Compound & Symmetry & Case & Theory & Result \\
\hline
Rb3KZn2Pb2 & Pm & ε_biax = -1.5% in the (001) plane & PBEsol & strain-induced change in total energy 0.738 meV atom⁻¹; ⟨σ∥⟩ (tension positive) -0.180 GPa \\
Zr3W2 & I4/mmm & - & rMS-RPBEl & ΔEf 0.21 eV/atom \\